Simulation summary

Task: estimate the r2SCAN result for a v_Al (q = 0) center (4-fold site) in sillimanite (Al2SiO5) (32 atoms per supercell).
Answer: cell spin magnetic moment 3 μ_B and largest on-site spin moment 0.731 μ_B